Computed values

Task: estimate the transition-state theory on r2SCAN+rVV10 result for the reaction Hf(MeCp)2Me(OMe) → Hf(MeCp)2(OMe)* + Me* (Hf(MeCp)2Me(OMe) = methoxo(methyl)bis(methylcyclopentadienyl)hafnium) at a full inhibitor layer of butylphosphonic acid (bound by BuPO3H2 → PC4H10O3* + ½ H2; 5.7 per nm²) on bare Ru(0001) surface (1.57 nm² cell, gas at 10 Pa) (remark: not checked against measurements; a surface atom is drawn up, over an unknown barrier; from a constrained structure, not a true saddle; the reference layer relaxed to a lower form; the top may be a constrained point on the way into the layer; with estimated vibrations).
Answer: log10 of the prefactor of the reaction from the adsorbed state in s⁻¹ at 250 °C 10.5 and common logarithm of the forward reaction rate coefficient (per second, from the adsorbed state) at 250 °C -59.3

Q: What does transition-state theory on r2SCAN+rVV10 give for the reaction Hf(NMe2)4 → C8H23HfN4* + H* (by C-H scission; Hf(NMe2)4 = tetrakis(dimethylamido)hafnium) at a full inhibitor layer of trichloro(propyl)silane (bound by Si(nPr)Cl3 → SiC3H7* + 3 Cl*; 1.3 per nm²) on bare W(110) surface (1.48 nm² cell, gas at 10 Pa) (remark: not checked against measurements; the inhibitors move aside, over an unknown barrier; with estimated vibrations)?
A: The log10 of the prefactor of the reaction from the adsorbed state in s⁻¹ at 250 °C is 13.1 and the common logarithm of the forward reaction rate coefficient (per second, from the adsorbed state) at 250 °C is 2.8.